Formula	Space group	System	Theory	Remark	PAW-sphere p spin population of the atom [electrons]
hexagonal gallium nitride	-	complex formed by a gallium vacancy and scandium replacing gallium, charge -1, spin 1, about Cs symmetry, nucleus: N with 3 Ga at 1.92 to 1.93 Å, with the most spin, mean of 2 alike	HSE06	-	0.540
alpha-quartz silica	-	complex formed by sulfur replacing oxygen and phosphorus replacing silicon, charge 0, spin 1/2, about C1 symmetry, nucleus: O with 1 P at 1.59 Å and 1 Si at 1.64 Å, 1.59 Å from the atom with the most spin	HSE06	this charge is never the stable one	0.007
α-Al2O3	R-3c	interstitial Ni, charge +3, spin 1/2, about Ci symmetry, nucleus: O with 4 Al at 1.89 to 2.09 Å and 1 Ni at 1.98 Å, 1.98 Å from the atom with the most spin, mean of 2 alike	HSE06	-	0.093
alpha-quartz germania	P3121	complex formed by nitrogen replacing oxygen and hafnium replacing germanium, charge +1, spin 1, about C1 symmetry, nucleus: O with 2 Ge at 1.74 Å, 3.04 Å from the atom with the most spin	HSE06	-	0.008
hafnia (HfO2)	Pca21	complex formed by a hydrogen interstitial and strontium replacing hafnium, charge 0, spin 1/2, about C1 symmetry, nucleus: O with 1 O at 2.06 Å and 4 Hf at 2.18 to 2.32 Å, 2.06 Å from the atom with the most spin	HSE06	this charge is never the stable one; the electron may be partly the host's own	0.310
monoclinic zirconium dioxide	P21/c	vanadium replacing zirconium, charge -1, spin 1, about C1 symmetry, nucleus: O with 3 Zr at 2.13 to 2.26 Å and 1 V at 2.19 Å, 2.19 Å from the atom with the most spin	HSE06	-	-0.002
HfSiO4	I41/amd	Sb on Hf's site, charge -2, spin 1/2, about D2d symmetry, nucleus: O with 1 Si at 1.61 Å and 1 Hf at 2.03 Å, 2.64 Å from the atom with the most spin, mean of 4 alike	HSE06	this charge is never the stable one	0.039
bixbyite indium(III) oxide	-	phosphorus replacing oxygen, charge +2, spin 1/2, about C1 symmetry, nucleus: O with 1 P at 1.61 Å and 2 In at 2.25 to 2.26 Å, 1.61 Å from the atom with the most spin	HSE06	this charge is never the stable one	0.086